First-principles data

## AlCu3GeS5 in Cc, no. 9
r2SCAN results
change of the mean refractive index with pressure: -11.13 10⁻³ per GPa
largest stress-optic coefficient: 37.17 per TPa
largest acousto-optic figure of merit for longitudinal sound: 58.76 10⁻¹⁵ s³/kg
largest Brillouin figure n⁷p²/ρv: 596.9 10⁻⁹ m² s/kg

## NaGeTaO5 in C2/c, no. 15
r2SCAN+rVV10 results
change of the mean refractive index with pressure: 2.88 10⁻³ per GPa
largest stress-optic coefficient: 11.11 per TPa
largest acousto-optic figure of merit for longitudinal sound: 2.84 10⁻¹⁵ s³/kg
largest Brillouin figure n⁷p²/ρv: 101 10⁻⁹ m² s/kg

## AlCu2AgGeS5 in Cc, no. 9
r2SCAN results
change of the mean refractive index with pressure: -5.25 10⁻³ per GPa
largest stress-optic coefficient: 38.86 per TPa
largest acousto-optic figure of merit for longitudinal sound: 24.99 10⁻¹⁵ s³/kg
largest Brillouin figure n⁷p²/ρv: 197.2 10⁻⁹ m² s/kg

## Cu2WS4 in P-42c
r2SCAN+rVV10 results
change of the mean refractive index with pressure: 42.43 10⁻³ per GPa
largest stress-optic coefficient: 17.6 per TPa
largest acousto-optic figure of merit for longitudinal sound: 66.94 10⁻¹⁵ s³/kg
largest Brillouin figure n⁷p²/ρv: 1404 10⁻⁹ m² s/kg

## AlCaGeN3 in Cc, no. 9
r2SCAN+rVV10 results
change of the mean refractive index with pressure: -2.21 10⁻³ per GPa
largest stress-optic coefficient: 5.60 per TPa
largest acousto-optic figure of merit for longitudinal sound: 1.62 10⁻¹⁵ s³/kg
largest Brillouin figure n⁷p²/ρv: 23.0 10⁻⁹ m² s/kg

## KSbS2 in C2/c, no. 15
r2SCAN+rVV10 results
change of the mean refractive index with pressure: 71.12 10⁻³ per GPa
largest acousto-optic figure of merit for longitudinal sound: 249.79 10⁻¹⁵ s³/kg
largest Brillouin figure n⁷p²/ρv: 3458 10⁻⁹ m² s/kg

## HfZrCl8 in Cc
r2SCAN+rVV10 results
change of the mean refractive index with pressure: 55.68 10⁻³ per GPa
largest stress-optic coefficient: 11.94 per TPa
largest acousto-optic figure of merit for longitudinal sound: 78.43 10⁻¹⁵ s³/kg
largest Brillouin figure n⁷p²/ρv: 671 10⁻⁹ m² s/kg

## KCu3S2 in P-3m1
r2SCAN+rVV10 results
change of the mean refractive index with pressure: 64.97 10⁻³ per GPa
largest stress-optic coefficient: 56.85 per TPa
largest acousto-optic figure of merit for longitudinal sound: 165.26 10⁻¹⁵ s³/kg
largest Brillouin figure n⁷p²/ρv: 2646 10⁻⁹ m² s/kg

## InNaCl2 in Cm, no. 8
r2SCAN+rVV10 results
change of the mean refractive index with pressure: 55.68 10⁻³ per GPa
largest stress-optic coefficient: 89.65 per TPa
largest acousto-optic figure of merit for longitudinal sound: 163.43 10⁻¹⁵ s³/kg
largest Brillouin figure n⁷p²/ρv: 940 10⁻⁹ m² s/kg

## anti-K2NiF4-type K4OBr2
r2SCAN+rVV10 results
change of the mean refractive index with pressure: 13.26 10⁻³ per GPa
largest stress-optic coefficient: 5.72 per TPa
largest acousto-optic figure of merit for longitudinal sound: 3.53 10⁻¹⁵ s³/kg
largest Brillouin figure n⁷p²/ρv: 81.0 10⁻⁹ m² s/kg

## TlNbO2F2 in Pc
r2SCAN+rVV10 results
change of the mean refractive index with pressure: 20.11 10⁻³ per GPa
largest stress-optic coefficient: 138.1 per TPa
largest acousto-optic figure of merit for longitudinal sound: 125.48 10⁻¹⁵ s³/kg
largest Brillouin figure n⁷p²/ρv: 1077.8 10⁻⁹ m² s/kg

## VTiSrTl5S8 in P2, no. 3
r2SCAN+rVV10 results
change of the mean refractive index with pressure: 55.34 10⁻³ per GPa
largest acousto-optic figure of merit for longitudinal sound: 210.59 10⁻¹⁵ s³/kg
largest Brillouin figure n⁷p²/ρv: 4250 10⁻⁹ m² s/kg

## KI in Fm-3m
r2SCAN+rVV10 results
change of the mean refractive index with pressure: 31.30 10⁻³ per GPa
largest stress-optic coefficient: 8.40 per TPa
largest acousto-optic figure of merit for longitudinal sound: 18.36 10⁻¹⁵ s³/kg
largest Brillouin figure n⁷p²/ρv: 185.2 10⁻⁹ m² s/kg

## AlSrH5 in P2_12_12_1, no. 19
r2SCAN+rVV10 results
change of the mean refractive index with pressure: 12.39 10⁻³ per GPa
largest stress-optic coefficient: 6.14 per TPa
largest acousto-optic figure of merit for longitudinal sound: 7.20 10⁻¹⁵ s³/kg
largest Brillouin figure n⁷p²/ρv: 352.1 10⁻⁹ m² s/kg

## CsGaTe2 in C2/c
r2SCAN+rVV10 results
change of the mean refractive index with pressure: 113.40 10⁻³ per GPa
largest stress-optic coefficient: 80.2 per TPa
largest acousto-optic figure of merit for longitudinal sound: 552.49 10⁻¹⁵ s³/kg
largest Brillouin figure n⁷p²/ρv: 3006.4 10⁻⁹ m² s/kg

## AlAs (aluminum arsenide) in Pbam, no. 55
r2SCAN+rVV10 results
change of the mean refractive index with pressure: -5.29 10⁻³ per GPa
largest stress-optic coefficient: 15.48 per TPa
largest acousto-optic figure of merit for longitudinal sound: 9.40 10⁻¹⁵ s³/kg
largest Brillouin figure n⁷p²/ρv: 11.8 10⁻⁹ m² s/kg